First-principles data

HSE03+SOC gives the (001) surface of Sc2GeTe4 (space group P-1) (6.4 Å film) (remark: doubtful) an E_vac − EF of 5.64 eV.

HSEsol gives the (100) surface of Y2NBi (space group P4/nmm) (11.3 Å thick film) (remark: doubtful: it includes the strain energy of another functional's geometry) a surface energy γ of 1.19 J/m².

SCAN+rVV10 gives Pb4Sn4Se2SbTe5 (space group Cm) (dopants far apart) (remark: doubtful: it includes the strain energy of another functional's geometry) a defect–defect interaction energy (negative if attractive) of 0.060 eV.

r2SCAN meta-GGA predicts that an As-on-Sb substitution in ScPd6Sb (space group P4/mmm) (sublattice concentration 1/4) has a unit cell dimension a of 5.610 angstrom, a unit-cell edge length c of 4.011 angstrom, an average nearest-neighbor distance at the 12-coordinate dopant site of 2.807 angstrom and a relative change in mean atomic volume of -0.813 %.

r2SCAN meta-GGA gives an Ag-on-Ir substitution in Y2IrPd3Ga4 (space group P-4m2) (sublattice concentration 1/4) a unit cell dimension a of 4.165 angstrom, a unit-cell edge length c of 10.53 angstrom, an average nearest-neighbor distance at the 4-coordinate dopant site of 2.592 angstrom and a relative change in mean atomic volume of 0.631 %.

r2SCAN meta-GGA predicts that a neutral W monovacancy in TiTaWRu (space group P4mm) (calculated in a cell of 32 atoms) has a mean density of states in a window of roughly ±0.4 eV centred on EF of 0.649 states/eV per atom.

MS-PBEl predicts that the (010) surface of ordered Mg0.75Zn0.25O (space group Cm) (8.2 Å thick film) has a CBM depth below vacuum of 2.52 eV.

HSE06 hybrid DFT predicts that the (010) surface of W2MoVO8 (space group Cmmm) (6.8 Å thick film) (remark: doubtful) has a max. atomic spin moment ms of 2.385 μB.